First-principles data

Crystal & Symmetry & Functional & Remark & Highest-frequency Γ mode without LO–TO splitting [cm^-1] \\
\hline
Mn2 Sn1 & I4/mmm & GGA-PBEsol & without LO-TO splitting & 244 \\